DFT results

AcIn (Pm-3m) was studied in GGA-PBEsol, where its resistivity at 300 K equals 45 μΩ cm.